Simulation summary

## SiO2(101) (α-cristobalite, 4.9 single silanols/nm²), band of the Si-O stretch of OH bonded to Hf and Si (mixed with the torsion of OH bonded to Si; 2 modes per cell) at the reacting site before the step Hf-O-H* + Zr(NMe2)4 → Hf-O-Zr(NMe2)3* + HNMe2 (earlier: HfCl4 binds at O-H and loses Cl as HCl, then H2O replaces the grafted group's Cl with OH, releasing HCl (three times)), A_cell = 1.6 nm²
PBEsol results
remark: not checked against measurements; rough, from few k-points
infrared intensity (per cell, summed over both in-plane directions): 270 km/mol

## bare Si(100), with buckled dimers (p(2×2)), band of the bend of CH bonded to two C and Hf (mixed with the skeletal bend at CH bonded to two C and Hf; the 6th highest in wavenumber of 6 such; 4 modes per cell) at the reacting site after the step HfCp(NMe2)3 → Hf(C5H5)(NMe2)2* + NMe2*, 1.2 nm² cell
PBEsol results
remark: not checked against measurements; the product may have lower forms; rough, from few k-points
infrared intensity (per cell, summed over both in-plane directions): 230 km/mol

## β-Si3N4(0001) with 6.0 NH2 and 6.0 NH per nm², band of the antisymmetric C-H stretch of CH3 bonded to O (4 modes per cell) at the reacting site after the step N-H* + Si(nPr)(OMe)3 → N-Si(nPr)(OMe)2* + MeOH, 1.5 nm² cell
PBEsol results
remark: not checked against measurements; the product may have lower forms; rough, from few k-points
infrared intensity (per cell, summed over both in-plane directions): 100 km/mol

## hydroxylated m-HfO2(-111) with 2.3 terminal and 2.3 bridging OH groups per nm², band of the symmetric S-O stretch of O bonded to Hf and S (mixed with the skeletal bend at S bonded to C and three O; one mode per cell) at the reacting site after the step OH* + MeSO3H → O3SMe* + H2O, A_cell = 1.3 nm²
PBEsol results
remark: not checked against measurements; the product may have lower forms
infrared intensity (per cell, field normal to the surface): 180 km/mol